DFT results

Crystal & Method & Remark & Segregation energy from the same defect in bulk RuAl (negative if bound) [eV] \\
\hline
diffusion of the Ru vacancy along the Σ7 (321)[-111] symmetric tilt grain boundary in CsCl-type RuAl & PBEsol & not checked against measurements & -1.05 \\